compound	symmetry	system	functional	remark	result
gas-phase reaction InH2(SiH3) → InH2 + SiH3	-	-	ωB97M(2)//PBE0-D3(BJ)	not checked against measurements	ΔH_diss(298 K) of the bond 264.5 kJ/mol
Al	Fm-3m	free-standing 1 nm diameter [110] nanowire, 14 atoms per repeat, 300 K, current along the wire	RPBE on rescaled r2SCAN geometries	not checked against measurements	G_ball (ΔEF = -0.2 eV) 16.7 G₀; G_ball (ΔEF = -0.1 eV) 16.9 G₀; G_ball (ΔEF = +0.1 eV) 16.5 G₀; G_ball (ΔEF = +0.2 eV) 17.9 G₀
SrNiIn4	No. 63	r2SCAN structure, axes a < c < b	LAK	-	Sharvin conductance per unit area through the (001) plane 0.427 ×10¹⁵ S/m²; Sharvin conductance per unit area through the (100) plane 0.539 ×10¹⁵ S/m²; Sharvin conductance per unit area through the (010) plane 0.342 ×10¹⁵ S/m²; Sharvin conductance per unit area through the (110) plane 0.532 ×10¹⁵ S/m²; Sharvin conductance per unit area through the (101) plane 0.517 ×10¹⁵ S/m²; Sharvin conductance per unit area through the (011) plane 0.427 ×10¹⁵ S/m²
aqueous [Hf(O2)(OH)4(H2O)]²⁻	-	distorted pentagonal bipyramidal, singlet, ligand bound by 2 O; ligand, in any protonation state: peroxide	ωB97M-V/SMD//B3LYP-D4 with no outer waters	-	Wiberg bond index between Hf and the ligand O atom 0.59; minimum hafnium–hydroxide Wiberg bond index 0.59; largest Hf–O(hydroxo) Wiberg bond index 0.61; Wiberg bond order between Hf and coordinated water 0.23
aqueous oxidation of the Si-Si bond of Si(OH)-Si under the dimer of a nine-atom cage cut from Si(100) and capped with H (a cluster model of silicon) by HO2⁻	-	3 further explicit waters, etchant at 1 mol/L, multistep oxidation	ωB97M-V/SMD//B3LYP-D4	this method missed its lab check; the change with temperature is unreliable	Gibbs energy of activation at 80 °C taken as the largest increase from the reactants or any preceding minimum 32.0 kJ/mol; log10 of the pseudo-first-order Eyring rate constant per bond in s⁻¹ at 80 °C and 1 mol/L etchant 8.1
In-Ga-Zn oxide (amorphous, 1:3:6 metal atomic ratio)	-	Ga atom (neighbours O at 1.85, 1.88 and 1.96 Å; H at 1.55 Å; nearest metal Zn at 2.75 Å; 1.55 Å from the defect) at an O vacancy holding two H (charge 0; as two H on metals; the missing O was bonded to 1 Ga and 3 Zn; nearest metals Zn at 2.0 Å, Zn at 2.1 Å, Ga at 2.6 Å, Zn at 2.8 Å and Zn at 3.3 Å)	LAK on r2SCAN geometries	such values missed their lab check; a learned potential made the glass	⁷¹Ga quadrupolar coupling constant C_Q 30.8 MHz; asymmetry parameter η of the electric field gradient tensor 0.82
CCHCHCHC* → CCHCCHC* + H* on Ni(111)	-	-	harmonic transition-state theory on rev-vdW-DF2	this method missed its lab check on barriers	log₁₀ of the forward rate constant kf (s⁻¹) at 200 °C 1.4; log₁₀ of the forward rate constant kf (s⁻¹) at 300 °C 3.4; log₁₀ of the forward rate constant kf (s⁻¹) at 400 °C 4.8; log10 kb (s⁻¹ per site, unit coverages) at 300 °C 8.4
HfZrO4 (HZO)	No. 7	V_Zr, polar orthorhombic phase, Hf and Zr in alternate (001) planes, charge -1, spin 1/2, about C1 symmetry, nucleus: Hf with 7 O at 2.02 to 2.24 Å, 4.57 Å from the atom with the most spin	DD-PBE0 on HSE06 geometries	the state is in doubt	atomic spin population (Voronoi partitioning) 0.001 electrons
B-tantalum(V) oxide	No. 15	Cd_Ta	HSE06	a further charge may be stable	most positive stable charge state 3 e; lowest stable charge state -3 e
HfO2 (hafnium dioxide)	No. 29	Si_Hf, in its lowest form at each charge	DD-r2SCAN	not checked against measurements	relaxation volume for q = -1, EF at the VBM 3.3 Å³; Ω_rel for q = -1 with EF at the conduction-band minimum 1.5 Å³
gas-phase reaction GaEt3 + H2S → GaEt2(SH) + C2H6	-	-	transition-state theory on PBE0-D3(BJ)	not checked against measurements; the barrier from the reactants' complex may be much higher	log10 of the pseudo-first-order rate coefficient (s⁻¹) at 200 °C under 100 Pa of the co-reactant -0.4; log10 of the pseudo-first-order rate coefficient (s⁻¹) at 300 °C under 100 Pa of the co-reactant 0.1; log10 of the pseudo-first-order rate coefficient (s⁻¹) at 400 °C under 100 Pa of the co-reactant 0.5
AlH2Cl* → AlHCl* + H* on Cu(111)	-	-	optB88-vdW//rev-vdW-DF2	this method puts whole depositions too far uphill	reaction energy at infinite separation of the adsorbed species -0.07 eV
outward O diffusion at Al-terminated θ-CuAl2(001)	-	the most weakly bound atom of an adsorbed layer of 9.6 O atoms/nm² (7 per cell), with the others left on the surface, from its most stable site up to 2.15 Å deep to that on the surface	RPBE on rescaled rev-vdW-DF2 geometries	not checked against measurements; the layer reconstructs the surface, and other reconstructions may be lower; a host atom moved far off its site; a whole plane shifted sideways, so it may depend on the slab's size	overall energy barrier without zero-point correction 0.74 eV
N2H4 adsorbed on bare TiN(100)	-	coverage 0.86 per nm², intact	RPBE	the program warned about an electronic state	d_min(N_ads-Ti_surf) 2.39 Å
bare α-Al2O3(0001)	-	ordered monolayer of the phosphonic acid C11H25O3P (R-PO(OH)2 → RPO3H* + H*, R = undecyl, H* on a surface anion), 5.11 molecules per nm², 1 per cell	rev-vdW-DF2	this kind of calculation missed its lab check; such changes were mostly too negative; protons moved, so the layer isn't quite the equation's product; includes a rearrangement of the surface	Φ_coated − Φ_uncoated (step in E_vac at zero band bending) -0.14 eV
non-crystalline InGaZnO4	-	O atom (bonded to 2 In and 1 Zn; 3.80 Å from the defect) at interstitial H (charge +1; as a hydroxyl; nearest metals Ga at 2.3 Å, Ga at 2.4 Å, Zn at 2.6 Å, Zn at 2.6 Å and Ga at 2.9 Å)	r²SCAN	not checked against measurements; a learned potential made the glass; without the cell's charged background, about 0.2 eV higher per unit of positive charge; with the core hole its sign may differ	O 1s binding energy shift without final-state effects, relative to the O average in the defect-free film 0.36 eV; defect-induced initial-state shift in the O 1s binding energy of the same atom 0.07 eV
gaseous TiCpF3	-	name: (cyclopentadienyl)trifluorotitanium	PBE0-D3(BJ)//ωB97X-D3(BJ)	not checked against measurements	vertical IP 9.90 eV; IP_ad 9.34 eV; EA (vertical) 0.42 eV; adiabatic electron affinity (AEA) 1.17 eV; VDE (anion) 1.79 eV
Mo(110) (clean surface)	-	Mo(C6H6)2 adsorbed on a full inhibitor layer of acetic acid (bound by AcOH → C2H3O* + O* + ½ H2; 3.9 per nm²), less one molecule per cell,, 1.54 nm² cell	transition-state theory on rev-vdW-DF2//r2SCAN+rVV10	not checked against measurements; a structure isn't fully relaxed; with estimated vibrations	molecular desorption activation energy from the local Arrhenius slope at 250 °C 0.88 eV; log10(k_des/s⁻¹) for molecular desorption at 150 °C 5.9; log10(k_des/s⁻¹) for molecular desorption at 250 °C 8.0; log10(k_des/s⁻¹) for molecular desorption at 350 °C 9.3
sinoite (disilicon dinitride oxide)	-	Zn_Si, charge 0, spin 1, about C1 symmetry, nucleus: N with 2 Si at 1.66 to 1.67 Å and 1 Zn at 1.92 Å, 3.03 Å from the atom with the most spin	DD-PBE0 on HSE06 geometries	-	isotropic ¹⁴N hfcc 6.21 MHz; ¹⁴N anisotropic hyperfine constant b (A∥ = a + 2b) 1.40 MHz; ¹⁴N quadrupole coupling constant e²qQ/h -1.81 MHz; atomic spin population (Voronoi partitioning) 0.051 electrons
Ru (ruthenium metal)	No. 194	freestanding (0001) thin film (t = 1.07 nm), 5 atomic layers, with 7.9 O atoms/nm² adsorbed in an ordered layer on the top face, 300 K, current along [1-100]	r²SCAN	not checked against measurements	conductance per unit width in the ballistic limit 18.5 G₀/nm; ballistic Landauer conductance per cross-sectional area G/A 1.34 ×10¹⁵ S/m²; per-area ballistic conductance ratio (G/A)/(G/A)_bulk 0.956; conductivity ratio σ/σ_bulk assuming equal, constant relaxation times 0.668; ballistic conductance relative to the clean film along the same crystal direction 0.774
beta-silicon nitride	-	C_N-C_N associate, charge -1, spin 1/2, on the N site with 3 Si at a mean 1.73 Å and the N site with 3 Si at a mean 1.73 Å, about C3h symmetry, nucleus: Si with 4 N at 1.70 to 1.74 Å, 4.3 Å from the atom with the most spin, mean of 3 alike	PBEsol on HSE06 geometries	this charge is never the stable one	atomic spin population (Voronoi partitioning) -0.001 electrons
the gas-phase oxidative addition Co(CO)2(NO) + HCl → CoHCl(CO)2(NO)	-	-	ωB97X-D3(BJ)	spin-contaminated	net charge on the Co atom in reactant 1 by Hirshfeld partitioning 0.10 e
a-InZnO (In:Zn = 1:5)	-	O atom (bonded to 2 In and 2 Zn; 3.62 Å from the defect) at an O vacancy (charge +2; the missing O was bonded to 3 In and 2 Zn; nearest metals In at 2.5 Å, In at 2.5 Å, Zn at 2.5 Å, In at 2.6 Å and Zn at 2.7 Å)	LAK on r2SCAN geometries	such values missed their lab check; a learned potential made the glass; the sign means little, as η is near 1	¹⁷O QCC (C_Q) 2.71 MHz
surface reaction Al(CH3)2(ads) + CoCl2(ads) → Al(CH3)2Cl(ads) + CoCl(ads) on Al/Co-terminated CoAl(110)	-	-	harmonic transition-state theory on rev-vdW-DF2	this method missed its lab check on barriers; the saddle has no imaginary mode on a rigid slab; close to its periodic image, so may depend on the cell's size; a lower path, on which other bonds change too, may exist; the barrier may be too low, as DFT didn't follow the whole path	log10 k_fwd (s⁻¹ per site, unit coverages) at 200 °C 7.7; log10 k_fwd (s⁻¹ per site, unit coverages) at 300 °C 8.4; log10 k_fwd (s⁻¹ per site, unit coverages) at 400 °C 8.9